DFT results

r²SCAN + T-matrix and Boltzmann transport gives a Ni dopant on a Ge site (Ni$_{\mathrm{Ge}}$) in zinc-blende GeSi [F$\bar{4}$3m] (ordered host, defect in charge state 0) (remark: this method missed its lab check; rough, as its electronic state depends on the k-points; the real, disordered material conducts heat much less well) a lattice thermal conductivity at 300 K (1e17 defects/cm³) of 123 W/(m K), a lattice thermal conductivity at 300 K (1e18 defects/cm³) of 104 W/(m K), a lattice thermal conductivity at 300 K (1e19 defects/cm³) of 65.5 W/(m K) and a lattice thermal conductivity at 300 K (1e20 defects/cm³) of 24.4 W/(m K).

HSE06 (partly with r²SCAN force constants) + T-matrix and Boltzmann transport gives H on O's site in α-Ga2O3 [R-3c] (charge +1, no free-carrier scattering, averaged over directions) (remark: the same calculation in r2SCAN missed its lab check on dopants that give free carriers; the defect's scattering is probably a little low) a lattice thermal conductivity at 300 K (1e17 defects/cm³) of 14.7 W/(m K), a lattice thermal conductivity at 300 K (1e18 defects/cm³) of 14.7 W/(m K), a lattice thermal conductivity at 300 K (1e19 defects/cm³) of 14.6 W/(m K), a lattice thermal conductivity at 300 K (1e20 defects/cm³) of 13.7 W/(m K) and a lattice thermal conductivity at 300 K (1e21 defects/cm³) of 9.86 W/(m K).

r²SCAN + T-matrix and Boltzmann transport predicts that an In dopant on a Be site (In$_{\mathrm{Be}}$) in wurtzite beryllium oxide (direction-averaged, defect charge +1, carrier-phonon scattering not included) (remark: this method missed its lab check on dopants that give free carriers; the defect's scattering is probably a little low) has a lattice thermal conductivity at 300 K (1e17 defects/cm³) of 352 W/(m K), a lattice thermal conductivity at 300 K (1e18 defects/cm³) of 343 W/(m K), a lattice thermal conductivity at 300 K (1e19 defects/cm³) of 293 W/(m K), a lattice thermal conductivity at 300 K (1e20 defects/cm³) of 145 W/(m K) and a lattice thermal conductivity at 300 K (1e21 defects/cm³) of 32.9 W/(m K).

r²SCAN + T-matrix and Boltzmann transport predicts that a F dopant on a P site (F$_{\mathrm{P}}$) in cubic indium phosphide [F$\bar{4}$3m] (uncharged, F shifted off its lattice site, akin to an interstitial next to a vacancy, 1E20 defects per cm³) (remark: this method missed its lab check; rough, as an atom is too loosely held to be harmonic) has a lattice thermal conductivity at 300 K (with only the defect's mass change) of 62.6 W/(m K) and a lattice thermal conductivity at 300 K (with only the defect's force-constant change) of 14.6 W/(m K).

PBEsol (partly with r²SCAN force constants) + T-matrix and Boltzmann transport gives interstitial Cu (Cu$_{\mathrm{i}}$) in 4H-silicon carbide [P6$_3$mc] (4H polytype, +1 charge state, defect concentration 1×10²⁰ cm⁻³, free-carrier scattering neglected, directionally averaged) (remark: the same calculation in r2SCAN missed its lab check on dopants that give free carriers; the defect's scattering is probably a little low; from a small supercell, whose images affect the defect strongly) a lattice thermal conductivity at 300 K (with only the defect's force-constant change, as if it had no mass) of 293 W/(m K).

HSE06 (partly with r²SCAN force constants) + T-matrix and Boltzmann transport gives a H dopant on an As site (H$_{\mathrm{As}}$) in zinc-blende gallium arsenide (1E20 defects/cm3 of charge +2, H relaxes away from the ideal site, phonon scattering by carriers not included) (remark: the same calculation in r2SCAN missed its lab check on dopants that give free carriers; the defect's scattering is probably a little low; rough, as an atom is too loosely held to be harmonic) a lattice thermal conductivity at 300 K (with only the defect's force-constant change) of 14.9 W/(m K).

HSE06 (partly with r²SCAN force constants) + T-matrix and Boltzmann transport predicts that Zr on Sn's site in rutile SnO2 [P42/mnm] (neutral, 1e20 defects/cm³) (remark: the same calculation in r2SCAN missed its lab check) has a lattice thermal conductivity at 300 K (perpendicular to c) of 38.4 W/(m K) and a lattice thermal conductivity at 300 K (along c) of 57.1 W/(m K).

r²SCAN + T-matrix and Boltzmann transport gives a F dopant on a N site (F$_{\mathrm{N}}$) in wurtzite gallium nitride [P6$_3$mc] (charge state +2, free-carrier scattering neglected, defect concentration 1 × 10²⁰ cm⁻³, directionally averaged) (remark: this method missed its lab check on dopants that give free carriers) a lattice thermal conductivity at 300 K (with only the defect's mass change) of 239 W/(m K).

PBEsol (partly with r²SCAN force constants) + T-matrix and Boltzmann transport predicts that a P dopant on an Al site (P$_{\mathrm{Al}}$) in α-alumina (N$_{defect}$ = 1e20 cm^-3, charge state +2, free-carrier scattering omitted) (remark: the same calculation in r2SCAN missed its lab check on dopants that give free carriers; the defect's scattering is probably a little low) has a lattice thermal conductivity at 300 K (perpendicular to c) of 32.4 W/(m K) and a lattice thermal conductivity at 300 K (along c) of 33.2 W/(m K).

PBEsol (partly with r²SCAN force constants) + T-matrix and Boltzmann transport gives a substitutional F atom (F$_{\mathrm{Si}}$) in diamond cubic silicon (neutral charge state, 1 unpaired electron, off-site F, resembling a vacancy–interstitial pair) (remark: the same calculation in r2SCAN missed its lab check; leaves out scattering by the defect's spin or reorientation; rough, as its spin state depends on the k-points; rough, as an atom is too loosely held to be harmonic) a lattice thermal conductivity at 300 K (1e17 defects/cm³) of 129 W/(m K), a lattice thermal conductivity at 300 K (1e18 defects/cm³) of 117 W/(m K), a lattice thermal conductivity at 300 K (1e19 defects/cm³) of 82.9 W/(m K) and a lattice thermal conductivity at 300 K (1e20 defects/cm³) of 36.5 W/(m K).

HSE06 (partly with r²SCAN force constants) + T-matrix and Boltzmann transport predicts that a N dopant on an O site (N$_{\mathrm{O}}$) in indium gallium zinc oxide [R3m] (ordered structure, O site coordinated by 3 Ga and 1 Zn, -1 charge state, electron-phonon scattering neglected, defect concentration 1×10²⁰ cm⁻³) (remark: the same calculation in r2SCAN missed its lab check on dopants that give free carriers; the defect's scattering is probably a little low; the real, disordered material conducts heat much less well) has a lattice thermal conductivity at 300 K (perpendicular to c) of 27.2 W/(m K) and a lattice thermal conductivity at 300 K (along c) of 18.8 W/(m K).

HSE06 (partly with r²SCAN force constants) + T-matrix and Boltzmann transport gives Mg on Si's site in β-Si3N4 [P63/m] (neutral, 2 unpaired electrons, averaged over directions) (remark: the same calculation in r2SCAN missed its lab check; leaves out scattering by the defect's spin or reorientation; rough, as it's largely extrapolated to long waves; this method makes the pure crystal's conductivity far too high; the force constants are rough) a lattice thermal conductivity at 300 K (1e21 defects/cm³) of 24.4 W/(m K).

r²SCAN + T-matrix and Boltzmann transport gives Sb on P's site in zinc-blende BP [F-43m] (neutral, 1e20 defects/cm³) (remark: this method missed its lab check) a lattice thermal conductivity at 300 K (free paths limited by boundaries to 20 nm) of 27.3 W/(m K), a lattice thermal conductivity at 300 K (free paths limited by boundaries to 100 nm) of 59.6 W/(m K) and a lattice thermal conductivity at 300 K (free paths limited by boundaries to 1000 nm) of 93.5 W/(m K).

r²SCAN + T-matrix and Boltzmann transport predicts that Fe on Al's site in wurtzite AlN [P63mc] (neutral, 5 unpaired electrons, 1e20 defects/cm³, averaged over directions) (remark: this method missed its lab check; leaves out scattering by the defect's spin or reorientation) has a lattice thermal conductivity at 300 K (with only the defect's mass change) of 229 W/(m K) and a lattice thermal conductivity at 300 K (with only the defect's force-constant change) of 294 W/(m K).

r²SCAN + T-matrix and Boltzmann transport gives interstitial Si (Si$_{\mathrm{i}}$) in carbon [Fd$\bar{3}$m] (neutral defect with 2 unpaired electrons, concentration 1 × 10²⁰ cm⁻³) (remark: this method missed its lab check; leaves out scattering by the defect's spin or reorientation) a lattice thermal conductivity at 300 K (free paths limited by boundaries to 20 nm) of 56.6 W/(m K), a lattice thermal conductivity at 300 K (free paths limited by boundaries to 100 nm) of 135 W/(m K) and a lattice thermal conductivity at 300 K (free paths limited by boundaries to 1000 nm) of 247 W/(m K).

r²SCAN + T-matrix and Boltzmann transport predicts that oxygen vacancies in monoclinic zirconia (4-coordinate O site, q = +2, defect density 1e20 cm⁻³, no phonon-carrier scattering, a < b < c setting) (remark: this method missed its lab check on dopants that give free carriers; the defect's scattering is probably a little low; the host's anharmonic force constants fit less well than usual; a lower structure may have been missed; this charge state may not be the stable one) has a lattice thermal conductivity at 300 K (along a) of 8.92 W/(m K), a lattice thermal conductivity at 300 K (along b) of 10.1 W/(m K) and a lattice thermal conductivity at 300 K (perpendicular to a and b) of 7.90 W/(m K).